{"compound": "HfTi2ZrO", "space_group": "P4/mmm", "method": "MACE-MPA-0 (machine-learned potential)", "remark": "doubtful: the cell and its end members may not have kept one structure", "mixing energy relative to Hf3ZrO and Ti3ZrO in the Pm-3m structure [meV per atom]": 3.167}